Computed values

1. C5GeSi4Sn2 (space group P2), neutral vacant C site (site 2 of 3), 48 atoms/cell: hybrid DFT (HSE06) theoretical largest eigenvalue gap in the neighborhood of the Fermi level 0.440 eV, theoretical E_LUMO − E_HOMO 0.440 eV
2. BaP2O4H4 (space group Ccce), neutral Cu interstitial, 44-atom cell: DD-RSH-CAM theoretical largest eigenvalue gap in the neighborhood of the Fermi level 4.854 eV, theoretical E_LUMO − E_HOMO 2.918 eV, total spin moment per cell 1 μ_B, maximum atom-resolved spin moment 0.057 μ_B
3. enargite AsCu3S4, substitutional Ti impurity at the As site, 1 of 4 replaced: DFT (LDA) theoretical largest eigenvalue gap in the neighborhood of the Fermi level 0.433 eV, theoretical E_LUMO − E_HOMO 0.000 eV; vs experiment: undoped AsCu3S4 (enargite, Pmn21): band gap = 1.28 eV
4. Ga6N5P (space group R3): DFT (LDA) theoretical largest eigenvalue gap in the neighborhood of the Fermi level 1.125 eV, theoretical E_LUMO − E_HOMO 1.125 eV
5. BaCa2MgO8Si2 (space group P-3), substitutional S impurity at the O site (4-fold site), 4.17% S substitution: HSE03 theoretical largest eigenvalue gap in the neighborhood of the Fermi level 5.854 eV, theoretical E_LUMO − E_HOMO 5.854 eV
6. SrScCuTe3 (space group P21/m), neutral Te vacancy (4-fold site), 24-atom cell: hybrid DFT (HSE06) theoretical largest eigenvalue gap in the neighborhood of the Fermi level 0.999 eV, theoretical E_LUMO − E_HOMO 0.999 eV
7. Zn2GeO4 (zinc germanate) (space group R-3), substitutional In impurity at the Zn site (site 1 of 2), 1 of 12 replaced: hybrid DFT (HSE06) theoretical largest eigenvalue gap in the neighborhood of the Fermi level 3.574 eV, theoretical E_LUMO − E_HOMO 0.000 eV; vs experiment: undoped Zn2GeO4 (willemite, R-3): band gap = 4.6 eV
8. MgMnO6Sc2 (space group R-3), substitutional Na impurity at the Mg site, 1 of 4 replaced: DFT (r2SCAN) theoretical largest eigenvalue gap in the neighborhood of the Fermi level 2.571 eV, theoretical E_LUMO − E_HOMO 0.000 eV
9. MnC6N6H8O2 (space group C2/m): optB88-vdW theoretical largest eigenvalue gap in the neighborhood of the Fermi level 1.944 eV, theoretical E_LUMO − E_HOMO 1.944 eV
10. MgSe4Te2Zn5 (space group P31m), substitutional Sb impurity at the Se site (site 1 of 2), 1 of 12 replaced: r²SCAN+D4 theoretical largest eigenvalue gap in the neighborhood of the Fermi level 1.810 eV, theoretical E_LUMO − E_HOMO 0.000 eV
11. TaNb3O10 (space group P1), S substituting for O (site 2 of 10), 1 in 20: DFT (r2SCAN) theoretical largest eigenvalue gap in the neighborhood of the Fermi level 1.681 eV, theoretical E_LUMO − E_HOMO 1.681 eV
12. Hg2InRbTe4 (space group I222): DFT (LDA) theoretical largest eigenvalue gap in the neighborhood of the Fermi level 1.115 eV, theoretical E_LUMO − E_HOMO 1.115 eV
13. Cl6CsIn2Y (space group R3), substitutional Tl impurity at the In site (site 2 of 2), 1 of 6 replaced: DD-RSH-CAM theoretical largest eigenvalue gap in the neighborhood of the Fermi level 5.194 eV, theoretical E_LUMO − E_HOMO 5.194 eV
14. BMg2N3Zn (space group P63/mmc), substitutional Al impurity at the Zn site, 1 of 6 replaced: hybrid DFT (HSE06) theoretical largest eigenvalue gap in the neighborhood of the Fermi level 1.448 eV, theoretical E_LUMO − E_HOMO 0.000 eV
15. α-SrSiO3 (space group C2/c), Ca substituting for Sr (site 2 of 2), 1 in 6: vdW-DF3-opt2 theoretical largest eigenvalue gap in the neighborhood of the Fermi level 4.592 eV, theoretical E_LUMO − E_HOMO 4.592 eV
16. BaSi2 (space group P4332), Nb substituting for Si, 1 in 16: hybrid DFT (HSE06) theoretical largest eigenvalue gap in the neighborhood of the Fermi level 0.669 eV, theoretical E_LUMO − E_HOMO 0.669 eV, total spin moment per cell 3 μ_B, maximum atom-resolved spin moment 1.720 μ_B; vs experiment: undoped BaSi2 (orthorhombic BaSi2 type, Pnma): band gap = 1.3 eV (300 K, indirect)